DFT results

Compound, Space group, Case, Functional, Result
tetragonal LuTiGa, "P4/nmm, tetragonal", -, DFT-HSE06, frequency of the lowest Γ-point optical mode (negative values denote imaginary frequencies) 83.96 cm^-1
tetragonal TiSnO₄, "I4̄m2, tetragonal", +1.5% biaxial strain in the (001) plane, rSCAN, calculated smallest valence-to-conduction band gap at the same k-point 3.019 eV